DFT results

Within rev-vdW-DF2, TiMnTe8 (P422) is found to have a near-Fermi-level density of states (DOS, window half-width ≈ 0.4 eV) of 0.530 states/eV per atom, a near-E_F spin polarization of 27.48 %, a max. atomic spin moment m_s of 2.919 Bohr magnetons and an E_mix (ref. TiTe4 and MnTe4, both P4/mcc) of 9.245 meV atom⁻¹.
Within DFT-r2SCAN, Si substituting for Al (10-fold site) in NiAl5 (I4/mcm) (1 in 40) is found to have an energy of substitution of 0.51 eV.
monoclinic NbCrTe5 (No. 11) was studied in DFT-PBEsol, where its magnetic moment per atom equals 0.40 μ_B/atom.
Within DFT-r2SCAN, orthorhombic Li3CdTi4Al4Ga4 (No. 42) is found to have a mean separation ⟨d⟩ between lithium and its 12 closest neighbors of 2.796 Å.